{"compound": "cubic LaMnO3", "system": "P = 12 GPa", "method": "PBE", "lattice constant a [Å]": 3.818, "density [g/cm³]": 7.217, "mean distance to the nearest neighbour [Å]": 2.067, "shortest distance from O to its first shell of neighbours [Å]": 1.909, "longest distance from O to its first shell of neighbours [Å]": 1.909, "change in volume [%]": -6.373, "measured": "LaMnO3 (orthorhombic perovskite, Pnma) at ambient pressure: density = 6.57 g/cm³ (0.02% Mn4+, from lattice constants)"}
{"compound": "rhombohedral NaNbO3", "space_group": "R3m, rhombohedral", "method": "revPBE", "remark": "without LO-TO splitting", "top optical phonon [cm-1]": 604}
{"compound": "cubic O6PbSr2Ti", "space_group": "Fm-3m, cubic", "method": "SevenNet-l3i5 (machine-learned potential)", "shear modulus (Hill average) [GPa]": 63.69, "Young's modulus (Hill average) [GPa]": 166.3, "elastic constant C11 [GPa]": 245.0, "elastic constant C12 [GPa]": 91.75, "elastic constant C44 [GPa]": 56.29, "Poisson's ratio (Hill average)": 0.306}
{"compound": "trigonal Cd2HgS2Se", "space_group": "P3m1, trigonal", "system": "under biaxial strain of -0.8% in the (0001) plane", "method": "PBE", "lattice constant a [Å]": 4.229, "lattice constant c [Å]": 10.54, "density [g/cm³]": 5.784, "mean distance to the nearest neighbour [Å]": 2.589, "shortest distance from S to its first shell of neighbours [Å]": 2.568, "longest distance from S to its first shell of neighbours [Å]": 2.582}